When ScCo on GaSb(110) is calculated with DFT-r2SCAN, the interface energy is 0.25 J/m².
We ran a dielectric-dependent hybrid + spin-orbit coupling on β-Al0.5In0.5GaO3/β-Ga2O3 on β-Al1.25In0.5Ga0.25O3(001) (remark: this method failed a lab check: barrier for holes) and found that its valence band lineup (first layer measured from the second layer) is 0.162 eV.
We ran r2SCAN+rVV10 with HSE06 band edges on Nb2GaC(0001) [P63/mmc] on a BaO(100) [Fm-3m] substrate (remark: this method failed a lab check: a barrier's change between two metals on one substrate) and found that its Schottky barrier height for electrons is 0.00 eV and its Schottky barrier height for holes is 3.23 eV.
When Cmcm Hf3AlN(001) on P63mc ZnS(10-10) [4H polytype] is calculated with r2SCAN+rVV10 (remark: this method failed a lab check: work of separation), the work of interfacial separation is 1.74 J/m².
We ran dielectric-dependent PBE0 on the GaN–a-Sc0.6Hf0.4O1.7 interface (remark: a learned potential made the glass) and found that its theoretical dielectric film band gap (E_g) is 6.102 eV.
When an Yb(110) [Fm-3m]/GaN(110) [F-43m] junction is calculated with r2SCAN+rVV10 (remark: this method failed a lab check: work of separation), the work of interfacial separation is 2.47 J/m².
We ran r2SCAN+rVV10 on a SnS2/BiOI heterobilayer and found that its interlayer adhesion energy is 11.58 meV/Å², its vdW gap width is 3.646 Å and its interface dipole energy is 0.047 eV.
When a film of AgInS2(110) [I-42d] on MgGeAs2(110) [I-42d] is calculated with r2SCAN+rVV10 with HSE06 band edges (remark: not checked against measurements), the valence band lineup (film measured from the substrate) is -0.66 eV and the conduction band lineup (film measured from the substrate) is -0.72 eV.
We ran r2SCAN+rVV10 on a HfS3(001) [P21/m]/GeF2(101) [P212121] junction and found that its work of interfacial separation is 0.19 J/m², its shortest distance across the interface is 3.29 Å and its interface dipole potential is -0.19 eV.
When an Ir contact on GaN(0001) is calculated with DFT-r2SCAN, the interface energy is 1.32 J/m².
When a film of KDyS2(10-14) [R-3m] on CsBr(110) [Pm-3m] is calculated with r2SCAN+rVV10 with HSE06 band edges (remark: 4f levels left out), the valence band lineup (film measured from the substrate) is 1.38 eV and the conduction band lineup (film measured from the substrate) is -1.03 eV.
When a Ti2AlN(10-10) [P63/mmc]/LuNiSb(110) [F-43m] junction is calculated with r2SCAN+rVV10, the shortest distance across the interface is 2.51 Å and the interface dipole potential is 0.23 eV.
We ran r2SCAN+rVV10 on a LaOF(001) [P4/nmm]/TiN(100) [Fm-3m] junction (remark: this method missed its lab check) and found that its static ε_zz of the film (z along the normal) is 10.7.
We ran r2SCAN+rVV10 on a Ti2AlC(0001) [P63/mmc]/TlCl(110) [Pm-3m] junction and found that its shortest distance across the interface is 2.47 Å and its interface dipole potential is 0.72 eV.
When a GeO2(100) [P42/mnm]/Si2CN4(100) [Aea2] junction is calculated with r2SCAN+rVV10, the work of interfacial separation is 1.51 J/m², the shortest distance across the interface is 1.65 Å and the interface dipole potential is -0.03 eV.
When a film of ZnSnAs2(100) [I-42d] on AlInAs2(001) [P-4m2] [zincblende (100)], coincidence cell 3 is calculated with r2SCAN+rVV10 with dielectric-dependent hybrid r2SCAN band edges (remark: not checked against measurements), the valence band lineup (film measured from the substrate) is 0.44 eV and the conduction band lineup (film measured from the substrate) is -0.53 eV.